crystal; symmetry; case; functional; remark; average nearest-neighbor distance [Å]; slab thickness between the outermost nuclei [Å]; minimum atomic pair distance r_min [Å]
Sr5N2S2; C2/m; (110)-oriented surface, film thickness 13.4 Å; HSE06; -; 2.599; 12.18; 2.431
TiFe3Al2; P4/mmm; (101)-oriented surface, film thickness 10.9 Å; PBEsol; doubtful; 2.412; 9.870; 2.324